Compound; Symmetry; Case; Method; Result
BaHfF6; Cmme, orthorhombic; Hf self-interstitial; HSE06; "transition level above valence band (+4/+3) 5.67 eV; transition level below conduction band (+4/+3) 3.86 eV; transition level above valence band (+3/+2) 6.61 eV; transition level below conduction band (+3/+2) 2.92 eV; transition level above valence band (+2/+1) 7.26 eV; transition level below conduction band (+2/+1) 2.27 eV"
zinc-blende InP; F-43m; Mg on In's site next to a vacancy of P; HSE06; "transition level above valence band (+2/0) 0.50 eV; transition level below conduction band (+2/0) 0.85 eV"
La4Si2O7Se3; I41/amd, tetragonal; Mg incorporated on the La sublattice, 16h site at (0, 0.01, 0.33); r²SCAN with HSE06 band edges; "transition level above valence band (0/-1) 0.77 eV; transition level below conduction band (0/-1) 2.56 eV"
Mg2VN3; Cmc21, orthorhombic; Si incorporated on the vanadium sublattice; HSE06; "transition level above valence band (0/-1) 0.67 eV; transition level below conduction band (0/-1) 2.39 eV"
Sc3GaTe6; Cmc21, orthorhombic; Si incorporated on the Ga sublattice; r²SCAN+rVV10 with HSE06 band edges; "transition level above valence band (+1/-1) 0.77 eV; transition level below conduction band (+1/-1) 0.28 eV"
Cu2HgSiTe2Se2; C2, monoclinic; N incorporated on the Se sublattice; HSE06; "transition level above valence band (0/-1) 0.02 eV; transition level below conduction band (0/-1) 0.81 eV"
CaSe2O5; Pbca, orthorhombic; H at an interstitial site; r²SCAN with HSE06 band edges; "transition level above valence band (+1/0) 2.50 eV; transition level below conduction band (+1/0) 2.41 eV; transition level above valence band (0/-1) 3.12 eV; transition level below conduction band (0/-1) 1.78 eV"
SrS2; I4/mcm, tetragonal; As incorporated on the S sublattice; r²SCAN with HSE06 band edges; "transition level above valence band (+1/0) 0.03 eV; transition level below conduction band (+1/0) 2.32 eV; transition level above valence band (0/-1) 0.80 eV; transition level below conduction band (0/-1) 1.55 eV"
MgO; Fm-3m, cubic; Ga incorporated on the Mg sublattice neighboring Ti incorporated on the Mg sublattice; HSE06; "transition level above valence band (+3/+2) 2.62 eV; transition level below conduction band (+3/+2) 3.92 eV; transition level above valence band (+2/+1) 4.55 eV; transition level below conduction band (+2/+1) 2.00 eV; transition level above valence band (+1/-1) 5.56 eV; transition level below conduction band (+1/-1) 0.98 eV"
CdGa4As4Se; R3m; Se on As's site, site 3a at 0 0 0.05; r²SCAN with HSE06 band edges; "transition level above valence band (+1/0) 1.11 eV; transition level below conduction band (+1/0) 0.00 eV"
ZnBr2; I41/acd; Cu on Zn's site; HSE06; "transition level above valence band (0/-1) 1.98 eV; transition level below conduction band (0/-1) 2.53 eV"
clinopyroxene CaMgGe2O6; -; Ca vacancy; r²SCAN with HSE06 band edges; "transition level above valence band (-1/-2) 2.11 eV; transition level below conduction band (-1/-2) 3.06 eV"